Simulation summary

* KNa<sub>3</sub>H<sub>4</sub> [Pm-3m, no. 221]: MS2 (remark: doubtful: it includes the strain energy of another functional's geometry) formation energy referenced to the Fm-3m phases of NaH and KH 54.55 meV atom⁻¹
* KNaH<sub>2</sub> [P4/mmm, no. 123]: MS2 (remark: doubtful: it includes the strain energy of another functional's geometry) formation energy referenced to the Fm-3m phases of NaH and KH 61.10 meV atom⁻¹